low-cristobalite SiO2(101) (single-silanol coverage: 4.9 nm⁻²), band of the torsion of OH bonded to Si (mixed with the bend of OH bonded to In; one mode per cell) at the reacting site before the step In-O-H* + HfCl4 → In-O-HfCl3* + HCl (earlier: InMe3 binds at O-H and loses Me as CH4, then H2O replaces the grafted group's Me with OH, releasing CH4 (twice)), simulation cell of 1.6 nm² by rev-vdW-DF2 (remark: not checked against measurements; less sure, as it couples to atoms that were held) => infrared intensity per cell for polarization perpendicular to the surface 9.9 km/mol